According to r²SCAN+rVV10, rhombohedral Pd₂Se₃Te₄ in R3 has a spectral width of the hyperbolic region of 0.00 eV, a CIE 1976 a,b chroma of 2, a lightness L* of 90, a colour coordinate a* of 0.00, a b* value of 2 and a lowest principal plasma energy of 4.15 eV.
At the r²SCAN+rVV10 level, tetragonal CsI₄Sc in I4₁/a shows a magnetic moment per atom of 0.00 μB per atom.
At the r2SCAN level, monoclinic Fe₁₂P₇Sc₂ in Pm shows a highest magnetic moment on any atom of 2.82 μB, a saturation magnetization of 0.36 T, an absolute DOS spin polarization at E_F of 7 % and an energy change from FM to the most stable non-FM ordering of -48 meV per magnetic atom.
According to PBEsol, with HSE06's band energies, hexagonal sodium hydride (NaH) in P6₃/mmc (carriers: holes) has a hole density-of-states effective mass (HSE06 bands) of 1.73 m_e.